{"compound": "aqueous H2O + P(O)(OH)2(OB(OH)2) reaction that gives H3PO4 + B(OH)3", "system": "1 M undissociated species in pure water, implicit solvent only", "method": "DLPNO-CCSD(T)/CBS//B3LYP-D4 plus ωB97M-V/SMD solvation", "remark": "checked against only a few measurements", "Gibbs free energy of reaction at 25 °C [kJ mol⁻¹]": -16.2}